1. SrCaMgPAs (Cmc21), +3.6% biaxial strain in the (100) plane: GLLB-SC orientationally averaged effective hole mass (harmonic average) 0.487 m0
2. CSe2 (#136): vdW-DF3-opt2 (remark: doubtful) electron band mass 0.93 m0
3. TeSe3O (P1), at 1 GPa: RS-DDH theoretical lowest direct bandgap 1.710 eV
4. Pd8SbP2 (#12), -0.75% biaxial strain in the (100) plane: PET-MAD-S 1.6 (machine-learned potential) volume per atom 15.3 Å3/atom
5. Fe8Au (#71), spins ferromagnetic: HSE06 hybrid DFT theoretical band gap Eg 0.00 eV
6. Ba2CdN2 (#139): GLLB-SC electron band mass 0.68 m0
7. Ti2Cr2CN3 (Cmm2), +1.5% uniaxial strain along [001]: MACE-MPA-0 (machine-learned potential) volume per atom 9.1 Å3/atom
8. ZrTa7 (#123): GAM mean density of states in a window of roughly ±0.2 eV centred on EF 1.466 states/eV per atom
9. Sc4GaC2Bi (#187): PET-OMat-S (machine-learned potential) K0 87 GPa
10. TiAg6Al5 (Cmmm), +1.5% biaxial strain in the (001) plane: r2SCAN meta-GGA longest Al–neighbour distance in the first coordination sphere 3.016 Å, strain perpendicular to the (001) plane -2.390 %
11. Pb4SnSe2Te3 (#44), +3% biaxial strain in the (010) plane: DFT (PBEsol) orientationally averaged effective hole mass (harmonic average) 0.126 m0, strain energy per atom 19.04 meV per atom, mean in-plane normal stress in the tension-positive convention 2.725 GPa
12. Ir2NiCuAl4 (#38): HSE06 hybrid DFT theoretical band gap Eg 0.00 eV
13. MnRh5Cu2 (I4/mmm), +1.6% biaxial strain in the (100) plane: r2SCAN meta-GGA theoretical band gap Eg 0.00 eV
14. Ti4CuAl5 (P4/mmm): r2SCAN meta-GGA volume per atom 15.4 Å3/atom
15. Sc2FeVO6 (#146), -2.4% biaxial strain in the (0001) plane: HSE06 hybrid DFT volume per atom 10.6 Å3/atom
16. InAl3SbAs3 (Pmm2): B3PW91 theoretical band gap Eg 1.91 eV
17. V2CSb (#194): PET-OMat-S (machine-learned potential) min. optical phonon freq. at Γ (imag. as negative) 74.67 cm-1
18. Co5Ge (P-3m1), at 10 GPa: SCAN+rVV10 mean density of states in a window of roughly ±0.2 eV centred on EF 0.748 states/eV per atom, electron spin polarization in an energy window around EF -57.12 %, largest atomic spin magnetic moment 1.991 μB
19. InSeCl (#156): TASK theoretical lowest direct bandgap 3.154 eV
20. Pb5STe4 (#166): r2SCAN meta-GGA theoretical lowest direct bandgap 0.959 eV
21. C18H12N4 (P-1), at 0.5 GPa: SCC-DFTB+LJ (tight binding) (remark: doubtful) orientationally averaged effective hole mass (harmonic average) 2.501 m0
22. MgCdZn2Se4 (I-42m): r2SCAN meta-GGA min. optical phonon freq. at Γ (imag. as negative) 60.37 cm-1
23. Ru3Co2Rh3 (#25), at 5 GPa: DFT (PBEsol) unit-cell parameter a 2.644 Å, lattice parameter b 4.160 Å, length of lattice vector c 9.083 Å, density ρ 12.13 g cm⁻³, mean nearest-neighbour (NN) spacing 2.564 Å, shortest bond length from Ru to its first coordination sphere 2.542 Å
24. K2PtI3Br (#38): PET-OMat-S (machine-learned potential) formation energy from the elements -1.08 eV atom⁻¹
25. Ti4Mn2Ir4NiPtAl4 (I-42m): r2SCAN meta-GGA volume per atom 13.6 Å3/atom
26. In3Sb2As (#139): MN15-L mean density of states in a window of roughly ±0.2 eV centred on EF 0.563 states/eV per atom
27. KScC2O6 (#148), on the lattice of KTlC2O6: r2SCAN meta-GGA theoretical band gap Eg 4.37 eV
28. TaRuCoGa (#129): HSE03 theoretical band gap Eg 0.00 eV
29. Ta2WSiC4 (P3m1): rSCAN mean density of states in a window of roughly ±0.2 eV centred on EF 0.456 states/eV per atom
30. NbVN (#129): DFT (PBEsol) min. optical phonon freq. at Γ (imag. as negative) 145.6 cm-1
31. C22H15Cl2O6P (#1): HSE06+D3(BJ) (remark: doubtful: it includes the strain energy of another functional's geometry) formation energy from the elements -0.29 eV atom⁻¹
32. BeSn2ZnTe4 (#12), -2% biaxial strain in the (001) plane: DFT (PBEsol) mean density of states in a window of roughly ±0.2 eV centred on EF 0.286 states/eV per atom, strain energy per atom 5.132 meV per atom, mean in-plane normal stress in the tension-positive convention -1.662 GPa